Simulation summary

## Cu2CdSnSe2Te2 (Fmm2), Zn substituting for Cu, 1 in 8
optB88-vdW results
density of states within about 0.4 eV of the Fermi energy: 0.214 states/eV per atom